First-principles data

α-quartz SiO2, C_{Si}–H_{i} pair, net spin 1 μB at charge 0 and 0 μB at charge -1, in a metastable form at charge 0 / HISS (remark: one charge is never the lowest (negative U); the carrier moves to other atoms on the way, and a lower barrier may exist; such barriers missed their lab check, and real ones can be far lower) / Marcus hole-capture barrier, q = -1 0.52 eV
diamond cubic Si [Fd-3m], interstitial Ru, net spin 1 μB at charge +1 and 2 μB at charge 0 / DD-r2SCAN (remark: such barriers missed their lab check, and real ones can be far lower) / Marcus hole-capture barrier, q = 0 0.02 eV